First-principles data

Compound, Space group, Theory, Remark, Result
As2 Cr1 Ti1, P-3m1, r2SCAN meta-GGA, -, states at the Fermi level 0.36 per eV per atom
Ag1 Au3 Sb4 Sr2, P-4m2, r2SCAN+rVV10, -, density 8.88 g/cm³
Bi2 La1, Cmmm, r2SCAN+rVV10, -, reflectance (450 nm) 56 %; reflectance (550 nm) 57 %; reflectance (633 nm) 55 %; reflectance (650 nm) 55 %
Ba4PbZr3O12, Im-3m, r2SCAN meta-GGA, -, nearest neighbours (Zr–O) 2.07 Å; nearest neighbours (Pb–O) 2.15 Å; nearest neighbours (Ba–O) 2.99 Å
Ga1 Ir4 Ti1 Zn2, P4/mmm, r2SCAN meta-GGA, -, formation energy -0.62 eV per atom
Ca1 Na2 O12 V4, P4/nbm, r2SCAN shifted to the HSE06 gap, -, refractive index at 589 nm (across c) 2.00; refractive index at 589 nm (along c) 2.02
Ni1 Sb1 Zr1, Pnma, r2SCAN meta-GGA, -, "electrons per atom (filled shells, Zr 4d) 3.3; band centre from the Fermi level (filled shells, Zr 4d) -2.36 eV; electrons per atom (filled shells, Ni 3d) 9.0; band centre from the Fermi level (filled shells, Ni 3d) -2.12 eV; electrons per atom (filled shells, Sb 5s) 1.5; band centre from the Fermi level (filled shells, Sb 5s) -10.82 eV"
Ag1 Au2 La1, Pmmn, r2SCAN meta-GGA, -, volume 22.7 Å³ per atom
Bi2 Hf1 S5, Cmcm, r2SCAN+rVV10, -, electron density of states mass 1.5 m_e; effective density of conduction states at 300 K 4.5e+19 per cm³; distance to the next conduction band 0.00 eV; hole mass 0.68 m_e; hole density of states mass 1.9 m_e; effective density of valence states at 300 K 6.6e+19 per cm³
B1 K3 O12 S3, Ibca, HSE06 hybrid DFT, -, calculated band gap 7.30 eV
Ir1 Ni1 Ru1 Ti1, Pmmm, r2SCAN meta-GGA, "metallic, and in good metals electrons carry most of the heat", bulk over shear modulus 2.01; longitudinal sound speed 5.94 km/s; transverse sound speed 3.25 km/s; mean sound speed 3.62 km/s; Debye temperature 456 K; minimum lattice thermal conductivity 1.2 W/(m K)
zinc thioaluminate, Pm, r2SCAN meta-GGA, -, field gradient Vzz (Zn) 3.84 ×10²¹ V/m²; field gradient's asymmetry (Zn) 0.44; quadrupole coupling size (Zn) 11.3 MHz; highest NQR line (Zn) 3.29 MHz
Br5 Cs2 F1 Sn1, I4mm, r2SCAN+rVV10, -, hole mass (in the ab plane) 0.94 m_e
Ga1 Ni1 Pt1 Sc1, P-3m1, r2SCAN meta-GGA, -, states at Fermi level with spin-orbit coupling 0.54 per eV per atom
Hg1 O3 V1, P-1, r2SCAN+rVV10, -, elastic constant (C45) 13.4 GPa; elastic constant (C46) -10.2 GPa; elastic constant (C56) -7.7 GPa
Au6 Ca5 In1, Immm, r2SCAN meta-GGA, -, states at the Fermi level per eV per atom of its element (Ca 3d) 0.54; states at the Fermi level per eV per atom of its element (Au 5d) 0.041; states at the Fermi level per eV per atom of its element (In 5s) 0.075; states at the Fermi level per eV per atom of its element (In 5p) 0.71
H2 S1 Th1, Pmmn, r2SCAN shifted to the HSE06 gap, -, refractive index at long wavelengths 2.75; electronic permittivity 7.55; refractive index at 589 nm 2.95; birefringence at long wavelengths 0.020; birefringence at 589 nm 0.057; onset of direct absorption at 1 per μm 3.08 eV
Mn1 Ni2 S4, Imma, r2SCAN meta-GGA, "metallic, and in good metals electrons carry most of the heat", bulk over shear modulus 1.90; longitudinal sound speed 5.61 km/s; transverse sound speed 3.12 km/s; mean sound speed 3.47 km/s; Debye temperature 411 K; minimum lattice thermal conductivity 1.0 W/(m K)
Au1 In1 La3 Mg2 Pt2, Amm2, r2SCAN meta-GGA, -, resistivity times mean free path along worst axis 37.0 ×10⁻¹⁶ Ω m²
K1 Np2 S4, P2/m, r2SCAN+rVV10, -, field gradient Vzz (K) -1.37 ×10²¹ V/m²; field gradient's asymmetry (K) 0.51; quadrupole coupling size (K) 2.00 MHz; highest NQR line (K) 1.04 MHz
Ag1 Ca1 Te3 Y1, C2/m, r2SCAN+rVV10, -, distance to the next valence band 0.21 eV
Ba1 P2 Pt3, C2/m, r2SCAN meta-GGA, -, "electrons per atom (filled shells, Ba 5p) 6.0; band centre from the valence band top (filled shells, Ba 5p) -13.30 eV; electrons per atom (filled shells, Pt 5d) 9.1; band centre from the valence band top (filled shells, Pt 5d) -3.23 eV; electrons per atom (filled shells, P 3p) 3.7; band centre from the valence band top (filled shells, P 3p) -4.56 eV"
Ca2 K3 Nb1 O6, C2/m, r2SCAN meta-GGA, -, electron mass (at 7° from [101]) 0.99 m_e; electron mass (along b) 1.3 m_e; electron mass (along [10−1]) 1.7 m_e
Ru4 Si12 Y3, Cmce, r2SCAN meta-GGA, -, states at the Fermi level per eV per atom of its element (Y 4d) 0.30; states at the Fermi level per eV per atom of its element (Ru 4d) 0.29; states at the Fermi level per eV per atom of its element (Si 3p) 0.11